Nb5Pd4As4 in I4/m, r2SCAN structure by r2SCAN meta-GGA -> product of bulk resistivity and electron mean free path for current along a, with constant mean free path 28.8 ×10⁻¹⁶ Ω m², c-axis ρ₀λ figure of merit in the constant-mean-free-path approximation 21.4 ×10⁻¹⁶ Ω m², product of bulk resistivity and electron mean free path ρ0λ (constant λ, conductivity averaged over directions) 25.8 ×10⁻¹⁶ Ω m²
gas-phase ligand-exchange reaction TaF5 + SiH2Cl2 → TaHF4 + SiHCl2F by PW6B95-D3(BJ)//ωB97X-D3(BJ) (remark: not checked against measurements) -> enthalpy of the singlet transition state relative to the separated reactants at 298 K 55.7 kJ/mol
pristine ruthenium (0001) substrate, Cl atom (bonded to Al, and to Ru of the surface; one of 2 alike) of intact adsorbed AlCl3, adsorbed at an areal density of 0.99/nm² by r²SCAN ΔSCF on r²SCAN+rVV10 geometries (remark: not checked against measurements; at best metastable, as a reacted form is lower) -> Cl 2p3/2 binding energy shift relative to Cl bonded to Al in gas-phase AlCl3 (work function of the adsorbate-free surface added) -2.76 eV, initial-state part of BE(Cl 2p3/2) + Φ(adsorbate-free surface) − BE(2p3/2 of Al-bonded Cl in AlCl3 gas) 0.33 eV, Cl 2p3/2 final-state shift (screening part only) vs. Al-bonded Cl in AlCl3(g), after adding the adsorbate-free surface work function -3.09 eV
Mo3Si in Pm-3n, No. 223, V_Si–F complex, fluorine absorbed from gaseous F2 at a site bordered by 5 Mo, counting the cost of creating the vacancy by moving one Si to its elemental phase by PBEsol on rescaled r²SCAN geometries (remark: not checked against measurements) -> solution energy E_sol excluding zero-point energy 2.85 eV, ZPE-corrected solution energy (ZPE from r2SCAN) 2.87 eV